Within TASK on r2SCAN geometries, the double Shockley stacking fault (6,2) on (0001) in SiC in P63mc (4H polytype, Zhdanov numbers counted towards the Si face, under 2% tensile biaxial strain in the plane, repeated every 50 Å) (remark: not checked against measurements) is found to have a calculated decrease in band gap of 0.771 eV, a valence-band offset relative to the perfect crystal (positive when the edge is higher) of 0.017 eV and a conduction band offset relative to the perfect crystal (positive upward) of -0.754 eV.
The (112) APB in boron monophosphide in F4̄3m (arithmetic mean for a pair of non-identical boundaries, recurring at 30 Å intervals) was studied in HSE06 on r2SCAN geometries (remark: not checked against measurements), where its calculated decrease in band gap equals 0.581 eV, its valence-band offset relative to the perfect crystal (positive when the edge is higher) equals 0.214 eV, its conduction band offset relative to the perfect crystal (positive upward) equals -0.367 eV and its calculated bandgap of the fault-free crystal equals 1.959 eV.
The twin lamella three spacings thick on (111) in AlSb in F-43m (both faces together, repeated every 54 Å) was studied in DFT-r2SCAN (remark: not checked against measurements), where its calculated decrease in band gap equals 0.021 eV, its valence-band offset relative to the perfect crystal (positive when the edge is higher) equals 0.020 eV and its conduction band offset relative to the perfect crystal (positive upward) equals -0.001 eV.
The coherent twin boundary on (111) in Ge in Fd-3m (under 3% tensile strain along the plane's normal, counting the work against that constant stress, repeated every 34 Å) was studied in TASK on r2SCAN geometries (remark: not checked against measurements; a shift away from the gap comes only from the repetition), where its calculated decrease in band gap equals 0.004 eV, its valence-band offset relative to the perfect crystal (positive when the edge is higher) equals 0.013 eV and its conduction band offset relative to the perfect crystal (positive upward) equals 0.009 eV.
The (111) lamella of four hexagonal-stacked layers in beryllium selenide in F4̄3m (both boundaries taken together, periodic images 57 Å apart) was studied in DFT-r2SCAN (remark: not checked against measurements; a shift away from the gap comes only from the repetition), where its calculated decrease in band gap equals 0.000 eV, its valence-band offset relative to the perfect crystal (positive when the edge is higher) equals 0.037 eV and its conduction band offset relative to the perfect crystal (positive upward) equals 0.037 eV.
The extrinsic stacking fault (ESF) on (0001) in indium mononitride in P6₃mc (periodic images 54 Å apart) was studied in TASK on r2SCAN geometries (remark: not checked against measurements), where its calculated decrease in band gap equals 0.139 eV, its valence-band offset relative to the perfect crystal (positive when the edge is higher) equals 0.084 eV and its conduction band offset relative to the perfect crystal (positive upward) equals -0.055 eV.
The shifted antiphase boundary (APB) on the (110) plane of gallium mononitride in F4̄3m (periodic images 30 Å apart) was studied in HSE06 on r2SCAN geometries (remark: not checked against measurements), where its calculated decrease in band gap equals 0.135 eV, its valence-band offset relative to the perfect crystal (positive when the edge is higher) equals 0.135 eV, its conduction band offset relative to the perfect crystal (positive upward) equals 0.000 eV and its calculated bandgap of the fault-free crystal equals 3.017 eV.
The intrinsic stacking fault (ISF) on (111) in gallium(III) antimonide in F4̄3m (3% tensile strain normal to the plane, including the work done against the constant normal stress, periodic repeat of 51 Å) was studied in TASK on r2SCAN geometries (remark: not checked against measurements; a shift away from the gap comes only from the repetition), where its calculated decrease in band gap equals 0.006 eV, its valence-band offset relative to the perfect crystal (positive when the edge is higher) equals 0.015 eV and its conduction band offset relative to the perfect crystal (positive upward) equals 0.009 eV.